Calculated properties

| crystal | case | functional | remark | result |
|---|---|---|---|---|
| Al(CH3)I2* → Al(CH3)I* + I* on Mo(110) | - | harmonic transition-state theory on RPBE//rev-vdW-DF2 | an adsorbate has partly split; a pose with a barely broken bond is lower | lg(k_rev/s⁻¹) at 300 °C, site-normalised, unit coverages 8.7 |
| reaction Ru(EtCp)(dmpd)* + O* → Ru(EtCp)* + CH3C(CH2)CHC(CH2)(CH3)O* on Ru(10-15) | dmpd: 2,4-dimethylpentadienyl | harmonic transition-state theory on optB88-vdW//rev-vdW-DF2 | the same calculation in rev-vdW-DF2 missed its lab check on barriers; an adsorbate's ring lies on the surface, and has nearly left its metal; the saddle is only one stage's, and another may be higher; a lower path, on which other bonds change too, may exist; the barrier may be far too high, as the path may not begin at the reactant's lowest pose; DFT didn't follow the whole path | lg(k_rev/s⁻¹) at 300 °C, site-normalised, unit coverages -20.9 |
| Rh(CO)2* → Rh(CO)* + CO* over RhAl(110) terminated by Al and Rh, Al(CH3) precoverage 5.9 nm⁻² | cell cross-section 1.01 nm^2 | harmonic transition-state theory on optB88-vdW//rev-vdW-DF2 | the same calculation in rev-vdW-DF2 missed its lab check on clean surfaces' barriers; the layer rearranges into a higher form than its reference, and a lower one may exist; the saddle has no imaginary mode on a rigid slab | lg(k_rev/s⁻¹) at 300 °C, site-normalised, unit coverages 2.6 |
| Hf(NH3)Cl(ads) → Hf(NH3)(ads) + Cl(ads) on HfN(100) with mixed Hf/N termination | - | harmonic transition-state theory on optB88-vdW//rev-vdW-DF2 | the same calculation in rev-vdW-DF2 missed its lab check on barriers; a lower minimum than the products' lies just after the saddle | lg(k_rev/s⁻¹) at 300 °C, site-normalised, unit coverages 11.3 |
| reaction Mo((CH3)3CNH2)((CH3)3CN)(NH)* → Mo((CH3)3CN)(NH)* + (CH3)3CNH2* on Mo/N-terminated β-Mo2N(001) | - | harmonic transition-state theory on RPBE//rev-vdW-DF2 | the program warned about an electronic state | lg(k_rev/s⁻¹) at 300 °C, site-normalised, unit coverages 5.7 |
| the reaction Mo(CO)5* → Mo(CO)4* + CO* on Si-terminated Mo5Si3(110) | - | harmonic transition-state theory on rev-vdW-DF2 | this method missed its lab check on barriers | lg(k_rev/s⁻¹) at 300 °C, site-normalised, unit coverages -0.4 |
| HCl* → Cl* + H* step on Si-terminated IrSi(011) (axis convention b < a < c) carrying a preadsorbed phosphorus density of 10.2 per nm² | cell cross-section 1.57 nm^2 | harmonic transition-state theory on rev-vdW-DF2 | this method missed its lab check on clean surfaces' barriers; the surface itself rearranges; the layer rearranges into a higher form than its reference, and a lower one may exist; an adsorbed state may be short-lived | lg(k_rev/s⁻¹) at 300 °C, site-normalised, unit coverages 7.5 |
| the reaction SiHCl3* → SiHCl2* + Cl* on Si-terminated PtSi(011) (axes b < a < c) precovered with 3.8 CH3 per nm² | 1.58 nm² cell | harmonic transition-state theory on RPBE//rev-vdW-DF2 | the saddle is mainly another motion than the bond's breaking | lg(k_rev/s⁻¹) at 300 °C, site-normalised, unit coverages -5.0; log10 of the probability of reaction per impinging gas molecule at 300 °C, provided the layer does not block it -13.2 |
| AlH(CH3)2* → AlH(CH3)* + CH3* over Al3Sc(111) terminated by Al and Sc, N(CH3)2 precoverage 4.3 nm⁻² | cell cross-section 1.16 nm^2 | harmonic transition-state theory on rev-vdW-DF2 | this method missed its lab check on clean surfaces' barriers; the layer rearranges into a higher form than its reference, and a lower one may exist; the barrier may be far too high, as the path may not begin at the reactant's lowest pose; the surface itself rearranges | lg(k_rev/s⁻¹) at 300 °C, site-normalised, unit coverages 0.1 |
| cleavage of one I atom from adsorbed SiH2I to form SiH2* and I* on the Sc/Si termination of ScSi(010) (axes chosen so that c < a < b) | - | harmonic transition-state theory on rev-vdW-DF2 | this method missed its lab check on barriers | lg(k_rev/s⁻¹) at 300 °C, site-normalised, unit coverages 5.1 |
| the reaction Al(CH3CH(CH2)CH3)3I* + ZrI3* → Al(CH3CH(CH2)CH3)2I* + Zr(CH3CH(CH2)CH3)I3* on Al-terminated D023-ZrAl3(110) | - | harmonic transition-state theory on rev-vdW-DF2 | this method missed its lab check on barriers | lg(k_rev/s⁻¹) at 300 °C, site-normalised, unit coverages -2.1 |
| the reaction Si2H6* → 2 SiH3* on Si-terminated tetragonal MoSi2(112) precovered with 16.9 F per nm² | 1.24 nm² cell | harmonic transition-state theory on rev-vdW-DF2 | this method missed its lab check on clean surfaces' barriers; the surface itself rearranges; the layer rearranges into a higher form than its reference, and a lower one may exist; the layer has a lower arrangement that the search missed; may include a further rebuilding of the surface; only an estimate, as no saddle converged | lg(k_rev/s⁻¹) at 300 °C, site-normalised, unit coverages -9.7 |
| the reaction Pt(cyclo[C(CH2)CHCHCHCH])(CH3)3* → Pt(CH3)3* + cyclo[C(CH2)CHCHCHCH]* on Pt(111) | - | harmonic transition-state theory on rev-vdW-DF2 | this method missed its lab check on barriers | lg(k_rev/s⁻¹) at 300 °C, site-normalised, unit coverages -0.4 |
| the reaction CH3OH* → CH2OH* + H* on Rh(211) precovered with 2.8 CH2CHCH2 per nm² | 1.07 nm² cell | harmonic transition-state theory on RPBE//rev-vdW-DF2 | - | lg(k_rev/s⁻¹) at 300 °C, site-normalised, unit coverages 7.0 |
| reaction Ir(EtCp)(chd)* → Ir(cyclo[CH2CHCHCHCHCH])(EtCp)* + H* on Ir(111) | chd: 1,3-cyclohexadiene | harmonic transition-state theory on rev-vdW-DF2 | this method missed its lab check on barriers; an adsorbate's ring lies on the surface, and has nearly left its metal | lg(k_rev/s⁻¹) at 300 °C, site-normalised, unit coverages -13.9 |
| scission of surface-bound RuH2(PF3)2 into surface-bound RuH2(PF3) and PF3 on the Al/Ru termination of RuAl(110) | - | harmonic transition-state theory on r2SCAN+rVV10//rev-vdW-DF2 | the same calculation in rev-vdW-DF2 missed its lab check on barriers; a ligand is bound by another atom than usual; the slab's lower magnetic state isn't used | lg(k_rev/s⁻¹) at 300 °C, site-normalised, unit coverages 7.4 |
| Si3H8(ads) → SiH3SiH2SiH2(ads) + H(ads) on Si-terminated TaSi2(10-12), N(CH3)2-precovered at 3.9 nm⁻² | cell cross-section 1.53 nm^2 | harmonic transition-state theory on rev-vdW-DF2 | this method missed its lab check on clean surfaces' barriers; the surface itself rearranges; the layer rearranges into a higher form than its reference, and a lower one may exist; an adsorbed state may be short-lived | lg(k_rev/s⁻¹) at 300 °C, site-normalised, unit coverages 6.0 |
| reaction Ti(cyclo[CCHCHCHCH])(Cp)* → Ti(Cp)* + cyclo[CCHCHCHCH]* on Si/Ti-terminated Ti5Si3(0001) | - | harmonic transition-state theory on r2SCAN+rVV10//rev-vdW-DF2 | the same calculation in rev-vdW-DF2 missed its lab check on barriers; run without spin, with rev-vdW-DF2's change with spin added; the program warned about an electronic state; the path may rise further; only an estimate, as no saddle converged | lg(k_rev/s⁻¹) at 300 °C, site-normalised, unit coverages 7.5 |
| the reaction cyclo[CH(SiI3)CHCHCHCH]* → (Cp)* + SiI3* on Si-terminated HfSi(210) (axes b < c < a) | - | harmonic transition-state theory on RPBE//rev-vdW-DF2 | an adsorbate has partly split; it probably has a faster way to split; further bonds break past the saddle | lg(k_rev/s⁻¹) at 300 °C, site-normalised, unit coverages -5.1 |
| SiH2I2(ads) → SiH2I(ads) + I(ads) on Si-terminated NbSi2(10-12), CH3-precovered at 7.8 nm⁻² | cell cross-section 1.53 nm^2 | harmonic transition-state theory on RPBE//rev-vdW-DF2 | the surface itself rearranges; an adsorbed state may be short-lived; the saddle has no imaginary mode on a rigid slab; the layer rearranges into a higher form than its reference, and a lower one may exist; may include a further rebuilding of the surface; an earlier saddle may be higher | lg(k_rev/s⁻¹) at 300 °C, site-normalised, unit coverages -4.4 |
| H transfer to the surface (SiHI2* → SiI2* + H*) on the Si-terminated Mo3Si(110) slab with a preadsorbed F layer of 14.8 atoms nm⁻² | cell cross-section 1.35 nm^2 | harmonic transition-state theory on rev-vdW-DF2 | this method missed its lab check on clean surfaces' barriers; the surface itself rearranges; the layer rearranges into a lower form than its reference; the layer has a lower arrangement that the search missed; the layer rearranges into a higher form than its reference, and a lower one may exist; may include a further rebuilding of the surface | lg(k_rev/s⁻¹) at 300 °C, site-normalised, unit coverages 5.1 |
| splitting of surface-bound SiH3Cl into surface-bound SiH3 and one chlorine adatom on the Si termination of C54-TiSi2(111) precovered with C6H6 at an areal density of 1.7 nm⁻² | cell cross-section 1.82 nm^2 | harmonic transition-state theory on RPBE//rev-vdW-DF2 | only an estimate, as no saddle converged | lg(k_rev/s⁻¹) at 300 °C, site-normalised, unit coverages 8.6; log10 of the probability of reaction per impinging gas molecule at 300 °C, provided the layer does not block it -7.8 |
| elementary step SiH3CH3* → CH3* + SiH3* on NiSi(111) (Ni/Si termination) precovered with 6.9 Cl per nm² | cell cross-section 1.16 nm^2 | harmonic transition-state theory on r2SCAN+rVV10//rev-vdW-DF2 | the same calculation in rev-vdW-DF2 missed its lab check on clean surfaces' barriers; the layer rearranges into a higher form than its reference, and a lower one may exist; the barrier may be too high, as the path starts above the reactants' lowest state; the saddle has no imaginary mode on a rigid slab | lg(k_rev/s⁻¹) at 300 °C, site-normalised, unit coverages -8.3 |
| H transfer to the surface (SiH2I2* → SiHI2* + H*) on the Si-terminated NiSi2(111) slab with a preadsorbed Cl layer of 8.7 atoms nm⁻² | cell cross-section 1.15 nm^2 | harmonic transition-state theory on rev-vdW-DF2 | this method missed its lab check on clean surfaces' barriers; the surface itself rearranges; an adsorbed state may be short-lived; the layer rearranges into a higher form than its reference, and a lower one may exist | lg(k_rev/s⁻¹) at 300 °C, site-normalised, unit coverages 4.6 |